Task: estimate the r2SCAN+rVV10 result for Cd14GeSe16 (space group Cm).
Answer: bulk modulus 43 GPa

Task: estimate the HSE06, as a correction to r2SCAN+rVV10 result for the (0001) W₃S₁₄ surface (space group No. 143) (against: water).
Answer: ionization energy I from DFT-HSE06 6.04 eV and HSE06 electron affinity 3.46 eV

Task: estimate the PBEsol result for ScTi₃Pt₃AuGe₄ (space group No. 25).
Answer: E_form -0.83 eV atom⁻¹

Task: estimate the r2SCAN+U result for YCu₂O₄ (space group No. 15).
Answer: atomic volume 10.9 Å3/atom

Task: estimate the r2SCAN+D4 result for ZnMo6S14Cl10 (space group R3m).
Answer: net magnetic moment μ 0.00 Bohr magnetons per atom

Task: estimate the r2SCAN result for Zn₁₃VO₁₄ (space group No. 143) (remark: the magnetic order is undecided).
Answer: net magnetic moment μ 0.07 Bohr magnetons per atom

Q: What does HSE06 give for PbZn₆Ga₈Se₂₀ (space group No. 82)?
A: The calculated minimum direct energy gap is 1.29 eV.

Q: What does r2SCAN+rVV10 give for ThTe (space group Pm-3m)?
A: The net magnetic moment μ is 0.00 Bohr magnetons per atom.